Relaxed structures from a DFT study of these cases:
- a layer of atomic N on the stepped Mo(321) surface; 10.8 N atoms/nm²
- subsurface interstitial N under the stepped Mo(321) surface
- inward diffusion of N at the stepped Mo(321) surface
- outward diffusion of N at the stepped Mo(321) surface
- the transition state for diffusion of N into the stepped Mo(321) surface

They can include metastable forms, forms that only their symmetry keeps from distorting, and reference structures, such as a clean host or a free molecule. Many lattices were held, and may come from another functional. Learned potentials proposed many of the starting structures, and made any amorphous part.

A slab (39 Mo and 6 N atoms), relaxed in rev-vdW-DF2 with the first 12 atoms held:
45
Lattice="8.1806 0 0 -3.6358 6.802 0 0 0 23.6" pbc="T T F"
Mo 0.909 1.943 5.5
Mo 3.636 1.943 5.5
Mo 6.363 1.943 5.5
Mo 0 4.373 6.341
Mo 2.727 4.373 6.341
Mo 5.454 4.373 6.341
Mo 0 0 7.183
Mo 2.727 0 7.183
Mo 5.454 0 7.183
Mo -0.909 2.429 8.025
Mo 1.818 2.429 8.025
Mo 4.545 2.429 8.025
Mo -1.845 4.844 8.805
Mo 0.882 4.844 8.805
Mo 3.609 4.844 8.805
Mo 0.881 0.476 9.688
Mo 3.608 0.476 9.688
Mo 6.335 0.476 9.688
Mo -0.021 2.915 10.529
Mo 2.706 2.914 10.529
Mo 5.433 2.915 10.529
Mo -0.904 5.335 11.331
Mo 1.823 5.335 11.331
Mo 4.55 5.335 11.331
Mo 1.797 0.99 12.228
Mo 4.524 0.99 12.228
Mo 7.251 0.99 12.228
Mo 0.908 3.384 13.106
Mo 3.635 3.384 13.106
Mo 6.362 3.384 13.106
Mo -2.652 5.852 13.795
Mo 0.075 5.852 13.795
Mo 2.802 5.852 13.795
Mo -0.144 1.372 14.974
Mo 2.582 1.372 14.975
Mo 5.309 1.372 14.975
N -1.248 6.165 15.343
N 1.478 6.165 15.343
N 4.205 6.165 15.343
Mo -1.311 4.094 15.597
Mo 1.416 4.094 15.596
Mo 4.143 4.094 15.597
N 0.062 2.759 16.278
N 2.789 2.759 16.278
N 5.516 2.759 16.278

A slab (39 Mo and 6 N atoms), relaxed in rev-vdW-DF2 with the first 12 atoms held:
45
Lattice="8.1806 0 0 -3.6358 6.802 0 0 0 23.6" pbc="T T F"
Mo 0.909 1.943 5.5
Mo 3.636 1.943 5.5
Mo 6.363 1.943 5.5
Mo 0 4.373 6.341
Mo 2.727 4.373 6.341
Mo 5.454 4.373 6.341
Mo 0 0 7.183
Mo 2.727 0 7.183
Mo 5.454 0 7.183
Mo -0.909 2.429 8.025
Mo 1.818 2.429 8.025
Mo 4.545 2.429 8.025
Mo -1.849 4.842 8.816
Mo 3.614 4.843 8.811
Mo 0.88 4.853 8.807
Mo 0.871 0.473 9.693
Mo 3.61 0.464 9.655
Mo 6.343 0.478 9.693
Mo -0.018 2.921 10.546
Mo 2.724 2.911 10.49
Mo 5.47 2.914 10.54
Mo -0.914 5.338 11.398
Mo 1.831 5.347 11.35
Mo 4.538 5.34 11.374
Mo 1.845 0.964 12.171
Mo 4.542 0.961 12.179
Mo 7.279 0.98 12.319
Mo 0.925 3.322 13.022
Mo 3.651 3.364 12.962
Mo -1.851 3.518 13.189
Mo -0.007 5.791 13.871
Mo -2.811 6.061 13.888
Mo 2.606 5.549 13.995
N 7.318 0.38 14.393
Mo 5.38 1.279 14.548
Mo 2.678 1.538 14.77
Mo -0.146 2.117 14.962
N -1.391 6.483 15.317
N 6.208 2.928 15.421
Mo 4.326 3.777 15.399
Mo -1.2 4.689 16.018
N 3.005 5.023 15.985
N 1.403 2.221 16.205
Mo 1.359 4.103 16.264
N -0.006 4.693 17.432

A slab (39 Mo and 6 N atoms), relaxed in rev-vdW-DF2 with the first 12 atoms held:
45
Lattice="8.1806 0 0 -3.6358 6.802 0 0 0 23.6" pbc="T T F"
Mo 0.909 1.943 5.5
Mo 3.636 1.943 5.5
Mo 6.363 1.943 5.5
Mo 0 4.373 6.341
Mo 2.727 4.373 6.341
Mo 5.454 4.373 6.341
Mo 0 0 7.183
Mo 2.727 0 7.183
Mo 5.454 0 7.183
Mo -0.909 2.429 8.025
Mo 1.818 2.429 8.025
Mo 4.545 2.429 8.025
Mo -1.851 4.837 8.817
Mo 3.606 4.848 8.81
Mo 0.878 4.85 8.813
Mo 0.866 0.47 9.677
Mo 3.632 0.461 9.652
Mo 6.337 0.477 9.704
Mo -0.007 2.912 10.544
Mo 2.719 2.942 10.511
Mo 5.456 2.912 10.548
Mo -0.92 5.312 11.399
Mo 1.819 5.352 11.38
Mo 4.523 5.354 11.381
Mo 1.905 0.948 12.063
Mo 4.532 0.96 12.201
Mo 7.233 0.981 12.331
Mo 3.593 3.397 13.019
Mo 0.875 3.317 13.114
Mo 6.278 3.457 13.137
N 0.656 1.239 13.65
Mo -0.012 5.756 13.845
Mo -2.858 5.927 13.897
Mo 2.612 5.803 14.07
Mo 5.18 1.353 14.682
Mo 2.494 1.5 14.816
Mo -0.466 1.978 15.154
N -1.396 6.359 15.293
Mo 4.237 3.776 15.466
N 2.921 5.105 15.943
N 5.962 2.733 15.99
Mo 1.307 4.013 16.043
Mo -1.282 4.524 15.99
N 1.197 2.1 16.254
N 0.05 4.643 17.283

A slab (39 Mo and 6 N atoms), relaxed in rev-vdW-DF2 with the first 12 atoms held:
45
Lattice="8.1806 0 0 -3.6358 6.802 0 0 0 23.6" pbc="T T F"
Mo 0.909 1.943 5.5
Mo 3.636 1.943 5.5
Mo 6.363 1.943 5.5
Mo 0 4.373 6.341
Mo 2.727 4.373 6.341
Mo 5.454 4.373 6.341
Mo 0 0 7.183
Mo 2.727 0 7.183
Mo 5.454 0 7.183
Mo -0.909 2.429 8.025
Mo 1.818 2.429 8.025
Mo 4.545 2.429 8.025
Mo -1.844 4.834 8.813
Mo 0.881 4.849 8.801
Mo 3.611 4.844 8.809
Mo 0.89 0.476 9.674
Mo 3.614 0.47 9.66
Mo 6.353 0.48 9.68
Mo 2.702 2.912 10.529
Mo 5.454 2.933 10.549
Mo -0.013 2.904 10.57
Mo 4.578 5.369 11.341
Mo -0.916 5.328 11.371
Mo 1.85 5.343 11.352
Mo 4.529 1.028 12.13
Mo 7.257 0.91 12.232
Mo 1.827 0.97 12.232
Mo 6.334 3.392 13.11
Mo 3.601 3.531 13.075
Mo 0.82 3.202 13.168
N 1.989 4.875 13.322
Mo 0.169 5.79 13.724
Mo -2.748 5.871 13.929
Mo 5.322 1.265 14.524
Mo 2.679 1.358 14.764
Mo 2.976 5.781 14.773
Mo -0.18 1.538 14.918
N -1.174 6.255 15.235
N 6.373 2.652 15.524
Mo 4.553 3.662 15.532
Mo -0.887 4.403 15.797
N 1.321 1.739 16.234
Mo 1.545 3.594 16.41
N 3.145 4.717 16.423
N 0.113 4.326 17.361

A slab (39 Mo and 6 N atoms), relaxed in rev-vdW-DF2 with the first 12 atoms held:
45
Lattice="8.1806 0 0 -3.6358 6.802 0 0 0 23.6" pbc="T T F"
Mo 0.909 1.943 5.5
Mo 3.636 1.943 5.5
Mo 6.363 1.943 5.5
Mo 0 4.373 6.341
Mo 2.727 4.373 6.341
Mo 5.454 4.373 6.341
Mo 0 0 7.183
Mo 2.727 0 7.183
Mo 5.454 0 7.183
Mo -0.909 2.429 8.025
Mo 1.818 2.429 8.025
Mo 4.545 2.429 8.025
Mo -1.854 4.839 8.814
Mo 0.884 4.847 8.811
Mo 3.611 4.846 8.819
Mo 0.881 0.47 9.68
Mo 3.613 0.473 9.664
Mo 6.348 0.474 9.695
Mo -0.012 2.907 10.542
Mo 2.725 2.908 10.515
Mo 5.461 2.927 10.53
Mo -0.919 5.344 11.369
Mo 1.839 5.341 11.369
Mo 4.529 5.342 11.4
Mo 7.265 0.942 12.217
Mo 1.807 0.974 12.21
Mo 4.564 0.988 12.178
Mo 0.978 3.355 13.002
Mo 3.684 3.408 13.034
Mo -1.776 3.386 13.156
Mo -0.023 5.851 13.729
Mo -2.773 5.946 13.945
Mo 2.747 5.673 14.315
Mo 5.374 1.248 14.586
Mo 2.719 1.444 14.773
Mo -0.106 1.542 14.765
N 0.881 4.402 14.767
N 6.474 2.795 15.313
N -1.318 6.368 15.339
Mo 4.567 3.774 15.45
Mo -0.971 4.57 15.931
N 1.283 1.864 16.16
N 3.19 4.865 16.226
Mo 1.615 3.739 16.39
N 0.143 4.332 17.417

A slab (39 Mo and 6 N atoms), relaxed in rev-vdW-DF2 with the first 12 atoms held:
45
Lattice="8.1806 0 0 -3.6358 6.802 0 0 0 23.6" pbc="T T F"
Mo 0.909 1.943 5.5
Mo 3.636 1.943 5.5
Mo 6.363 1.943 5.5
Mo 0 4.373 6.341
Mo 2.727 4.373 6.341
Mo 5.454 4.373 6.341
Mo 0 0 7.183
Mo 2.727 0 7.183
Mo 5.454 0 7.183
Mo -0.909 2.429 8.025
Mo 1.818 2.429 8.025
Mo 4.545 2.429 8.025
Mo -1.85 4.844 8.806
Mo 3.608 4.847 8.811
Mo 0.887 4.852 8.81
Mo 0.886 0.477 9.671
Mo 3.618 0.478 9.683
Mo 6.337 0.481 9.709
Mo -0.004 2.909 10.514
Mo 2.743 2.901 10.536
Mo 5.443 2.922 10.53
Mo -0.924 5.348 11.349
Mo 1.814 5.338 11.355
Mo 4.523 5.346 11.379
Mo 1.837 0.956 12.201
Mo 7.285 0.987 12.18
Mo 4.582 0.969 12.311
Mo 0.937 3.363 13.007
Mo 3.621 3.416 13.047
Mo 6.331 3.382 13.098
Mo -0.095 5.599 13.768
Mo -2.812 5.898 13.922
Mo 2.656 5.922 14
N 4.66 0.355 14.389
Mo 0.009 1.581 14.643
Mo 2.799 1.351 14.779
Mo 5.705 1.863 15.027
N -1.368 6.254 15.325
Mo 4.141 4.075 15.474
Mo 1.322 3.87 15.829
N 2.702 5.239 15.922
N 1.401 1.953 16.017
Mo -1.229 4.453 16.074
N 5.569 3.151 16.497
N 0.169 4.428 17.236

A slab (39 Mo and 6 N atoms), relaxed in rev-vdW-DF2 with the first 12 atoms held:
45
Lattice="8.1806 0 0 -3.6358 6.802 0 0 0 23.6" pbc="T T F"
Mo 0.909 1.943 5.5
Mo 3.636 1.943 5.5
Mo 6.363 1.943 5.5
Mo 0 4.373 6.341
Mo 2.727 4.373 6.341
Mo 5.454 4.373 6.341
Mo 0 0 7.183
Mo 2.727 0 7.183
Mo 5.454 0 7.183
Mo -0.909 2.429 8.025
Mo 1.818 2.429 8.025
Mo 4.545 2.429 8.025
Mo -1.86 4.84 8.821
Mo 3.602 4.843 8.839
Mo 0.881 4.878 8.812
Mo 0.872 0.443 9.701
Mo 3.592 0.478 9.696
Mo 6.316 0.48 9.714
Mo 0.115 2.892 10.351
Mo 2.728 2.92 10.547
Mo 5.438 2.95 10.608
Mo 1.774 5.378 11.396
Mo 4.447 5.381 11.444
Mo -0.985 5.311 11.473
N -1.058 3.196 11.922
Mo 1.735 0.977 12.237
Mo 4.43 0.952 12.273
Mo 7.142 1.068 12.272
Mo 0.765 3.357 13.081
Mo 3.504 3.432 13.075
Mo 6.132 3.51 13.591
Mo -0.111 5.753 13.949
Mo -2.924 6.069 13.968
Mo 2.593 5.814 14.085
Mo 5.1 1.302 14.719
Mo 2.477 1.518 14.846
Mo -0.364 1.71 14.878
N -1.5 6.438 15.415
Mo 4.118 3.799 15.526
N 6.102 2.846 15.623
Mo 1.217 3.948 16.007
N 2.788 5.107 15.977
Mo -1.332 4.641 16.123
N 1.064 2.038 16.179
N 0.018 4.501 17.363

A slab (39 Mo and 6 N atoms), relaxed in rev-vdW-DF2 with the first 12 atoms held:
45
Lattice="8.1806 0 0 -3.6358 6.802 0 0 0 23.6" pbc="T T F"
Mo 0.909 1.943 5.5
Mo 3.636 1.943 5.5
Mo 6.363 1.943 5.5
Mo 0 4.373 6.341
Mo 2.727 4.373 6.341
Mo 5.454 4.373 6.341
Mo 0 0 7.183
Mo 2.727 0 7.183
Mo 5.454 0 7.183
Mo -0.909 2.429 8.025
Mo 1.818 2.429 8.025
Mo 4.545 2.429 8.025
Mo -1.861 4.85 8.82
Mo 3.615 4.831 8.815
Mo 0.872 4.851 8.776
Mo 0.907 0.503 9.685
Mo 3.614 0.464 9.664
Mo 6.352 0.48 9.719
Mo -0.026 2.913 10.54
Mo 2.769 2.891 10.522
Mo 5.484 2.985 10.563
Mo 1.67 5.098 11.314
Mo -0.931 5.384 11.408
Mo 4.525 5.431 11.401
N 2.767 6.627 11.735
Mo 1.897 1.01 12.228
Mo 4.637 0.987 12.204
Mo 7.465 1.282 12.433
Mo 3.67 3.429 13.03
Mo 1.018 3.434 13.197
Mo -1.838 3.576 13.248
Mo 0.082 5.815 13.867
Mo -2.664 6.08 13.94
Mo 2.806 5.855 14.028
Mo 5.315 1.362 14.623
Mo 2.714 1.558 14.875
Mo -0.149 1.917 14.931
Mo 4.417 3.889 15.407
N -1.259 6.468 15.379
N 6.301 2.921 15.45
N 3.047 5.212 15.872
Mo 1.499 4.032 16.044
Mo -1.047 4.66 16.034
N 1.4 2.124 16.216
N 0.22 4.61 17.347

A slab (39 Mo and 6 N atoms), relaxed in rev-vdW-DF2 with the first 12 atoms held:
45
Lattice="8.1806 0 0 -3.6358 6.802 0 0 0 23.6" pbc="T T F"
Mo 0.909 1.943 5.5
Mo 3.636 1.943 5.5
Mo 6.363 1.943 5.5
Mo 0 4.373 6.341
Mo 2.727 4.373 6.341
Mo 5.454 4.373 6.341
Mo 0 0 7.183
Mo 2.727 0 7.183
Mo 5.454 0 7.183
Mo -0.909 2.429 8.025
Mo 1.818 2.429 8.025
Mo 4.545 2.429 8.025
Mo 0.861 4.841 8.781
Mo 3.648 4.818 8.821
Mo -1.834 4.898 8.838
Mo 6.186 0.247 9.632
Mo 0.845 0.547 9.715
Mo 3.588 0.509 9.692
N -0.887 1.759 10.146
Mo 2.788 2.953 10.546
Mo 5.55 2.953 10.546
Mo 0.209 3.252 10.7
Mo 4.588 5.396 11.413
Mo 1.922 5.429 11.469
Mo -0.897 5.464 11.451
Mo 4.592 1.033 12.231
Mo 7.324 1.089 12.215
Mo 1.872 1.078 12.275
Mo 3.732 3.476 13.037
Mo -1.75 3.524 13.241
Mo 1.027 3.48 13.169
Mo 0.11 5.852 13.898
Mo -2.688 6.077 13.943
Mo 2.833 5.863 14.103
Mo 5.379 1.355 14.608
Mo -0.088 1.77 14.786
Mo 2.752 1.537 14.851
N 6.4 2.897 15.394
Mo 4.462 3.855 15.425
N -1.265 6.457 15.387
Mo 1.519 3.959 16.034
Mo -1.02 4.636 15.997
N 3.092 5.108 15.958
N 1.331 2.048 16.15
N 0.248 4.516 17.324

A slab (39 Mo and 6 N atoms), relaxed in rev-vdW-DF2 with the first 12 atoms held:
45
Lattice="8.1806 0 0 -3.6358 6.802 0 0 0 23.6" pbc="T T F"
Mo 0.909 1.943 5.5
Mo 3.636 1.943 5.5
Mo 6.363 1.943 5.5
Mo 0 4.373 6.341
Mo 2.727 4.373 6.341
Mo 5.454 4.373 6.341
Mo 0 0 7.183
Mo 2.727 0 7.183
Mo 5.454 0 7.183
Mo -0.909 2.429 8.025
Mo 1.818 2.429 8.025
Mo 4.545 2.429 8.025
Mo -1.827 4.825 8.781
Mo 3.598 4.845 8.799
Mo 0.872 4.857 8.826
Mo 0.885 0.489 9.673
Mo 3.611 0.463 9.675
Mo 6.333 0.476 9.694
Mo 2.695 2.928 10.514
Mo 5.45 2.903 10.541
Mo -0.026 2.935 10.574
Mo 4.675 5.307 11.214
Mo -0.896 5.343 11.419
Mo 1.834 5.365 11.451
Mo 1.765 0.987 12.219
Mo 4.441 1.019 12.212
Mo 7.174 0.935 12.278
N 3.437 5.706 12.759
Mo 0.831 3.331 13.129
Mo 3.556 3.478 13.052
Mo 6.283 3.421 13.22
Mo -0.063 5.73 13.906
Mo -2.914 5.992 13.868
Mo 2.503 5.772 14.513
Mo 5.122 1.293 14.619
Mo 2.495 1.43 14.814
Mo -0.32 1.703 14.833
N -1.49 6.348 15.319
N 6.169 2.813 15.384
Mo 4.231 3.716 15.477
Mo -1.289 4.558 16.009
N 1.104 1.901 16.2
Mo 1.207 3.792 16.213
N 2.833 4.878 16.217
N -0.129 4.372 17.424

A slab (39 Mo and 6 N atoms), relaxed in rev-vdW-DF2 with the first 12 atoms held:
45
Lattice="8.1806 0 0 -3.6358 6.802 0 0 0 23.6" pbc="T T F"
Mo 0.909 1.943 5.5
Mo 3.636 1.943 5.5
Mo 6.363 1.943 5.5
Mo 0 4.373 6.341
Mo 2.727 4.373 6.341
Mo 5.454 4.373 6.341
Mo 0 0 7.183
Mo 2.727 0 7.183
Mo 5.454 0 7.183
Mo -0.909 2.429 8.025
Mo 1.818 2.429 8.025
Mo 4.545 2.429 8.025
Mo -1.848 4.849 8.832
Mo 3.615 4.842 8.815
Mo 0.882 4.851 8.811
Mo 6.338 0.457 9.65
Mo 0.88 0.467 9.695
Mo 3.6 0.464 9.69
Mo 0.024 2.922 10.514
Mo 2.733 2.901 10.539
Mo 5.433 2.958 10.509
Mo -0.878 5.313 11.421
Mo 1.867 5.323 11.353
Mo 4.556 5.351 11.459
Mo 7.137 1.089 12.075
Mo 4.528 0.912 12.163
Mo 1.801 0.92 12.311
Mo 0.978 3.322 13.093
Mo 3.669 3.271 13.067
Mo -1.761 3.37 13.058
N -3.615 6.8 13.309
Mo 0.306 5.65 13.893
Mo 2.935 5.678 14.115
Mo -2.387 5.595 14.178
Mo 5.451 1.261 14.587
Mo 2.815 1.197 14.82
Mo -0.086 1.594 14.808
Mo 4.663 3.643 15.47
N -0.935 6.127 15.508
N 6.447 2.456 15.856
Mo 1.716 3.683 15.917
N 3.238 4.906 15.934
Mo -0.799 4.228 16.044
N 1.445 1.768 16.089
N 0.51 4.171 17.318

A slab (39 Mo and 6 N atoms), relaxed in rev-vdW-DF2 with the first 12 atoms held:
45
Lattice="8.1806 0 0 -3.6358 6.802 0 0 0 23.6" pbc="T T F"
Mo 0.909 1.943 5.5
Mo 3.636 1.943 5.5
Mo 6.363 1.943 5.5
Mo 0 4.373 6.341
Mo 2.727 4.373 6.341
Mo 5.454 4.373 6.341
Mo 0 0 7.183
Mo 2.727 0 7.183
Mo 5.454 0 7.183
Mo -0.909 2.429 8.025
Mo 1.818 2.429 8.025
Mo 4.545 2.429 8.025
Mo -1.855 4.838 8.839
Mo 0.864 4.851 8.818
Mo 3.608 4.87 8.813
Mo 3.601 0.443 9.69
Mo 0.857 0.48 9.704
Mo 6.325 0.491 9.712
Mo 2.83 2.892 10.346
Mo -0.009 2.938 10.618
Mo 5.459 2.936 10.564
Mo 1.776 5.302 11.433
Mo -1.018 5.374 11.445
Mo 4.47 5.392 11.416
N 1.656 3.205 11.935
Mo 4.473 0.962 12.183
Mo 7.149 0.968 12.32
Mo 1.697 1.06 12.305
Mo 3.513 3.401 13.035
Mo 6.218 3.423 13.115
Mo 0.58 3.41 13.578
Mo -0.07 5.868 13.861
Mo -2.898 5.913 13.951
Mo 2.608 5.786 14.2
Mo 5.16 1.317 14.622
Mo 2.466 1.405 14.903
Mo -0.378 1.636 15.071
Mo 4.273 3.743 15.445
N -1.447 6.295 15.357
N 6.08 2.648 15.813
Mo -1.195 4.426 15.927
N 2.894 4.952 16.038
Mo 1.345 3.782 16.206
N 1.161 1.877 16.357
N -0.034 4.449 17.343

A slab (39 Mo and 6 N atoms), relaxed in rev-vdW-DF2 with the first 12 atoms held:
45
Lattice="8.1806 0 0 -3.6358 6.802 0 0 0 23.6" pbc="T T F"
Mo 0.909 1.943 5.5
Mo 3.636 1.943 5.5
Mo 6.363 1.943 5.5
Mo 0 4.373 6.341
Mo 2.727 4.373 6.341
Mo 5.454 4.373 6.341
Mo 0 0 7.183
Mo 2.727 0 7.183
Mo 5.454 0 7.183
Mo -0.909 2.429 8.025
Mo 1.818 2.429 8.025
Mo 4.545 2.429 8.025
Mo -1.856 4.837 8.829
Mo 0.87 4.838 8.78
Mo 3.617 4.834 8.811
Mo 3.579 0.505 9.649
Mo 0.899 0.455 9.71
Mo 6.372 0.485 9.662
Mo 0.024 2.886 10.539
Mo 2.747 2.908 10.592
Mo 5.495 2.878 10.553
Mo 1.687 5.451 11.171
Mo -0.937 5.297 11.402
Mo 4.522 5.296 11.453
Mo 4.619 0.879 12.183
Mo 1.856 0.892 12.288
Mo 7.327 0.911 12.261
N 2.782 4.294 12.312
Mo -1.666 3.345 13.112
Mo 1.014 3.296 13.127
Mo 3.958 3.072 13.284
Mo 0.161 5.678 13.834
Mo 2.864 5.597 14.05
Mo -2.627 5.809 13.991
Mo 5.48 1.122 14.674
Mo 2.744 1.235 14.848
Mo -0.055 1.589 14.832
N -1.14 6.153 15.383
Mo 4.633 3.689 15.55
N 6.431 2.484 15.747
Mo -0.874 4.292 15.914
N 3.197 4.955 15.946
Mo 1.664 3.738 16.023
N 1.428 1.831 16.177
N 0.381 4.323 17.273
